First-principles data

crystal  space group  case  functional  remark  result
ordered Ga$_{0.5}$Al$_{0.5}$Sb  P$\bar{4}$m2  point defect P$_{\mathrm{Sb}}$, alloy with ordered site occupancies  r2SCAN+rVV10  -  Bader charge of the P atom in charge state 0 -1.53 e
surface reaction SiH$_3$CH$_3$_ad → SiH$_2$CH$_3$_ad + H_ad on Si-terminated NbSi$_2$(10$\bar{1}$2) in the presence of 9.1 coadsorbed Cl per nm²  -  A = 1.53 nm²  RPBE//rev-vdW-DF2  the layer has a lower arrangement that the search missed; the surface itself rearranges; the layer rearranges into a higher form than its reference, and a lower one may exist; the search may have missed a lower arrangement of the layer; may include a further rebuilding of the surface; the barrier may be far too high, as the top wasn't joined to the reactant; getting through the layer probably has a higher barrier; no saddle, as the path falls straight to the products  E$_a$,app along the proposed path (gas-phase reactant as reference) 1.07 eV
α-cristobalite SiO2(101) with 4.9 single silanols per nm²  -  reaction O-H* + Ni(dmap)2 → O-Ni(dmap)* + Hdmap (first ligand exchange; dmap = 1-dimethylamino-2-propoxo), 1.63 nm² cell  RPBE//r2SCAN+rVV10  not checked against measurements  binding energy before reaction (negative if bound) -0.23 eV; ΔE$_{rxn}$ from the separated reactants to the separated products 0.28 eV; energy change from the separated reactants to the separated products, at the energetically preferred site found 0.38 eV; E$_{rxn}$ with the gaseous product still adsorbed, relative to the separated reactants 0.52 eV; desorption energy of the gaseous product -0.24 eV
sphalerite (ZnS)  -  Cl$_{\mathrm{S}}$-V$_{\mathrm{Zn}}$ complex, most stable configuration of each charge state  DD-r2SCAN  not checked against measurements  trace of the relaxation volume tensor for q = -1, E$_F$ at the VBM -5.0 Å³; defect relaxation volume in charge state -1 at E$_F$ = E$_{CBM}$ -14.9 Å³; gradient of formation energy against tensile biaxial strain, (001) plane, charge -1, p-type limit (E$_F$ at VBM) 20 meV/%; strain derivative of the defect formation energy under uniaxial tension along [110], charge state -1, Fermi level at the VBM 10 meV/%
diffusion of subsurface N toward the Si-terminated tetragonal WSi$_2$(112) surface  -  N adlayer at 4.8 at./nm² (4 at./cell), only the most weakly held atom starting below the surface, from its energetically preferred site within a depth of 2.15 Å to its preferred surface site  RPBE + harmonic transition-state theory on rescaled rev-vdW-DF2 geometries and vibrations  not checked against measurements; the saddle leads to a state with a displaced host atom  log₁₀(k/s⁻¹) at 200 °C 11.8; log₁₀(k/s⁻¹) at 300 °C 11.9; log₁₀(k/s⁻¹) at 400 °C 12.1
non-crystalline Si$_2$N$_2$O  -  reaction Si-O + H2S → Si-SH + H-O of one molecule with one Si-O bond, before reaction, with the molecule sitting by one 1.63 Å bond chosen for a low TS, where the attacked Si has bonds to 3 O and 1 N, and the leaving O to 2 Si with a bond angle of 122°  r2SCAN+rVV10  a learned potential made the glass  Si–O distance for the scissile bond (attacked to departing atom) 1.63 angstrom; distance of the molecule's sulfur atom from the attacked silicon atom 3.26 angstrom; S(molecule)–H(transferred) distance 1.34 angstrom; distance between the leaving-group oxygen and the transferring hydrogen 3.99 angstrom
monoclinic ZrO$_2$  -  Al$_{\mathrm{Zr}}$-C$_{\mathrm{O}}$ complex, charge +2, spin 1/2, on the O site with 3 Zr at a mean 2.09 Å, about C1 symmetry, nucleus: O with 1 C at 1.38 Å and 2 Zr at 2.13 to 2.19 Å, 1.38 Å from the atom with the most spin  PBEsol on HSE06 geometries  -  ¹⁷O isotropic hyperfine coupling constant -2.16 MHz; uniaxial hyperfine constant b of the oxygen-17 nucleus (A∥ = a + 2b) -10.4 MHz; ¹⁷O nuclear quadrupole coupling e²Qq/h -6.30 MHz; ∫(ρ↑ − ρ↓) dV over the atom's Voronoi cell 0.071 electrons
AlN  -  Si$_{\mathrm{Al}}$-V$_{\mathrm{N}}$ complex, total magnetic moment 0 μB for q = -2 and 1 μB for q = -3  hybrid DFT (HSE06)  one charge is never the lowest (negative U); one vibration describes it poorly; such barriers missed their lab check, and real ones can be far lower  classical activation energy for electron capture at charge -2, from the CC diagram 0.15 eV; E$_b$ (Marcus), electron capture, q = -2 0.09 eV
clean RuO$_2$(110) surface with an adsorbed Zn_2 cluster  -  before reaction with the surface  DFT-PBEsol  the same calculation in r2SCAN+rVV10 missed its lab check; the slab's magnetism may be an artefact  energy of the non-flat (heaped or upright) geometry referenced to the flat-lying geometry 1.99 eV
Si$_3$N$_4$ on polar GaN surfaces  -  Ga atom (bonded to 4 N at 1.87 to 1.99 Å; 3.0 Å from the defect's centre; 1.4 Å into the GaN from the interface at the N face (000-1) of GaN) at a Si dangling bond (backed by three N) (charge 0; spin moment 1 μB; 1.0 Å into the amorphous Si3N4 from the interface at the N face (000-1) of GaN) in a stack  r2SCAN ΔSCF on HSE06 geometries  atoms' shifts narrowly missed their lab check; one small model of the interface; the mean of any spin-split line  Ga 2p XPS peak shift towards higher binding energy from the mean peak position inside defect-free GaN 0.00 eV
the reaction Co(Me-amd)2* → Co(CH3NC(CH3)NCH2)(Me-amd)* + H* on Co/Si-terminated CoSi(100) precovered with 6.4 Cl per nm²  -  1.56 nm² cell, Me-amd: N,N'-dimethylacetamidinate  harmonic transition-state theory on optB88-vdW//rev-vdW-DF2  the same calculation in rev-vdW-DF2 missed its lab check on clean surfaces' barriers; the barrier may be far too high, as the path may not begin at the reactant's lowest pose; the surface itself rearranges; the layer rearranges into a higher form than its reference, and a lower one may exist; the barrier may be too low, as DFT didn't follow the whole path; may be too fast, as any rise to the separated fragments isn't counted  base-10 logarithm of the forward reaction rate constant in s⁻¹ at 200 °C 3.9; base-10 logarithm of the forward reaction rate constant in s⁻¹ at 300 °C 5.5; base-10 logarithm of the forward reaction rate constant in s⁻¹ at 400 °C 6.7; log10(reaction probability per collision from the gas) at 300 °C, site blocking by the layer ignored 0.0
amorphous 1:4:1 indium-gallium-zinc oxide  -  Ga atom (bonded to 5 O; 3.86 Å from the defect) at an O vacancy holding one H (charge +1; as H on metal; the missing O was bonded to 1 In and 3 Ga; nearest metals Ga at 1.9 Å, Ga at 2.1 Å, Ga at 2.5 Å, In at 2.5 Å and Ga at 3.2 Å)  LAK on r2SCAN geometries  such values missed their lab check; a learned potential made the glass  nuclear quadrupole coupling constant C_Q of ⁷¹Ga -18.1 MHz
adsorbate-free Ta(110) surface  -  ordered monolayer of the carboxylic acid C7H6O2 (R-COOH → RCOO* + ½ H2, R = phenyl), molecules packed at 4.35 per nm², 2 to a cell  r2SCAN+rVV10 on rev-vdW-DF2 geometries  this kind of calculation missed its lab check; such changes were mostly too negative; a carboxylate has bent over, and binds through its carbon too  work function change upon coating -1.29 eV
amorphous 1:3:6 indium-gallium-zinc oxide  -  O atom (bonded to 1 In, 2 Ga and 1 Zn at 1.84 to 2.40 Å), quenched structure 8, no defects  HSE06 on r2SCAN geometries  such values missed their lab check; a learned potential made the glass; the sign means little, as η is near 1  ¹⁷O C_Q -4.22 MHz
GaP  -  point defect Ag$_{\mathrm{Ga}}$, total magnetic moment 3 μB for q = +1 and 2 μB for q = 0  hybrid DFT (HSE06)  the spin is unsure  configuration coordinate displacement ΔQ for the +1/0 transition 1.97 amu^½ Å; largest shift in atomic position between the relaxed +1 and 0 charge states 0.07 angstrom
zircon (ZrSiO$_4$)  -  point defect Pd$_{\mathrm{Zr}}$  DD-RSH-CAM  this charge state isn't settled  shortest Pd–O bond length, q = +2 1.88 angstrom; Pd dopant offset from the lattice site at q = +2 0.48 angstrom; shortest Pd–O bond length, q = 0 1.91 angstrom; Pd dopant offset from the lattice site at q = 0 0.49 angstrom; shortest Pd–O bond length, q = -1 2.01 angstrom; Pd dopant offset from the lattice site at q = -1 0.40 angstrom
S-substituted polar orthorhombic HfO$_2$ (Pca2_1) with S on 1.56% of the anion sites  -  no applied stress, Hf$_{32}$O$_{63}$S supercell, polarization reversed uniformly by way of the tetragonal phase  HSE06 on r2SCAN+rVV10 geometries  not checked against measurements; the tetragonal structure is no minimum here, so the path may pass by others  switching barrier E$_b$ 92.9 meV per formula unit
In-Zn-O in the amorphous phase (In:Zn at. ratio 1:2)  -  Zn atom (neighbours O at 1.93, 1.95 and 1.98 Å; H at 1.65 Å; nearest metal Zn at 2.77 Å; 1.65 Å from the defect) at interstitial H (charge -1; as H on metal; nearest metals Zn at 1.7 Å, In at 2.0 Å, Zn at 2.7 Å, In at 2.8 Å and Zn at 2.9 Å)  HSE06 on r2SCAN geometries  such values missed their lab check; a learned potential made the glass; usually not the lowest form at this charge; includes a lasting rearrangement of the glass  ⁶⁷Zn NQCC (C_Q) 13.6 MHz; quadrupole asymmetry parameter η 0.11
Ru2Al3  I4/mmm  dissolved Cu, rich limits set by the pure elements or spontaneous vacancies, ignoring other compounds  PBEsol on r2SCAN geometries  the same calculation in r2SCAN missed its lab check; this route is in doubt  equilibrium activation energy for diffusion by the Ru vacancy mechanism, relative to its most stable site (Ru-rich limit) 5.92 eV; activation energy for Al-vacancy-mediated diffusion at equilibrium under Ru-rich conditions, referenced to the most stable site 2.85 eV; activation energy for Ru-vacancy-mediated diffusion at equilibrium under Al-rich conditions, referenced to the most stable site 3.72 eV; equilibrium activation energy for diffusion by the Al vacancy mechanism, relative to its most stable site (Al-rich limit) 6.24 eV
gas-phase dissociative ionization e⁻ + Zr(OMe)4(NCMe) → Zr(OMe)4 + MeCN⁺ + 2 e⁻  -  NCMe: acetonitrile  ωB97M-V//ωB97X-D3(BJ)  not checked against measurements  0 K thermochemical threshold energy 12.15 eV
rupture of the Si–N linkage upon HF$_2$⁻ attack on Si(OH)$_3$–NHSiH$_3$ (a molecular model of silicon nitride) in aqueous media  -  1 additional explicit water molecule(s), etchant 1 mol/L, associative pathway  DLPNO-CCSD(T)/CBS//B3LYP-D4 plus ωB97M-V/SMD solvation  this method missed its lab check; with so few waters the separated reactants lie too high, so the etchant seems too reactive  free energy of the pre-reaction complex with respect to the isolated reactants at 25 °C 8.8 kJ mol⁻¹; ΔG$_{TS1}$ relative to the sum of the isolated reactants (Si–F bond making, T = 25 °C) 37.7 kJ mol⁻¹; Gibbs energy change from the separated reactants to the first intermediate (adduct) at 25 °C 20.7 kJ mol⁻¹; Gibbs free energy of TS2 (2 H transfers) relative to the separated reactants at 25 °C 68.7 kJ mol⁻¹; Gibbs free energy change from the separated reactants to the second intermediate, an adduct, at 25 °C 9.7 kJ mol⁻¹; G(TS3, Si-N breaking) − ΣG(isolated reactants) at 25 °C 15.9 kJ mol⁻¹
hydroxylated MgO(111), with 13.1 bridging OH per nm²  -  band of the antisymmetric C-H stretch of CH3 bonded to N (3 modes per cell) at the reacting site after the step O-H* + Hf(NMe2)4 → O-Hf(NMe2)3* + HNMe2, 0.9 nm² cell  DFT-PBEsol  not checked against measurements; the product may have lower forms; rough, from few k-points  sum of the two in-plane components of the infrared intensity per cell 84 km/mol
As dangling bond (backed by one As, one Ga and one In) with added O near the interface of Al$_2$O$_3$ on As-terminated In$_{0.5}$Ga$_{0.5}$As(001)  -  interface 1 (Al$_2$O$_3$ on the upper As-terminated In$_{0.5}$Ga$_{0.5}$As(001) face), 0.9 Å into the In$_{0.5}$Ga$_{0.5}$As  hybrid DFT (HSE06)  one site in one model; the carrier is trapped on other atoms nearby; the site was built around H, so may be tight; a lower structure may be missing; the passivant also bonds to other atoms; not checked against measurements  O binding energy at fixed charge state q = 0 (free-atom reference, positive = bound) 4.37 eV; O binding energy E$_b$ (free-atom reference, E$_F$ at the In$_{0.5}$Ga$_{0.5}$As VBM, positive = bound) 5.31 eV
the reaction Ta(CH3)(NH)Cl* → Ta(CH3)(NH)* + Cl* on N-terminated ε-TaN(10-11)  -  -  r2SCAN+rVV10//rev-vdW-DF2  this method puts whole depositions too far uphill  reaction energy relative to isolated adsorbed species, without coadsorbate interactions 0.28 eV